r2SCAN gives antimony at the cobalt position (SbCo) in full-Heusler MnCo2Ge (1 of 16 replaced) a density of states within about 0.4 eV of the Fermi energy of 0.357 states/eV per atom, a spin polarization near EF of 35.20 %, a total spin magnetic moment of the cell of 42.67 μ_B and a highest spin magnetic moment among all atomic sites of 3.408 μ_B.

PET-OMat-S+D3(BJ) (machine-learned potential) gives a neutral copper interstitial defect (Cu_{i}) in orthorhombic Cd1 K2 Sn1 (Cmcm, #63) (vs. pure elements, 32 atoms/cell) a defect formation enthalpy ΔHf of 1.50 eV.

PET-OMAD-S (machine-learned potential) gives the (010) face of monoclinic Mo6 Nb3 W1 (P21/m, #11) (6.7 Å thick) a surface energy γ of 2.93 J/m2.

HSE06 gives monoclinic Cu4 Hf3 Si4 (C2/m, #12) a density of states within about 0.4 eV of the Fermi energy of 0.305 states/eV per atom.